Simulation summary

* BaI3Tl (Cmcm): a learned potential ΔE (lowest other structure found in a search minus this crystal, both relaxed by MLIP only) -46 meV/atom
* ScBC2 (Amm2): a learned potential ΔE (lowest other structure found in a search minus this crystal, both relaxed by MLIP only) -368 meV/atom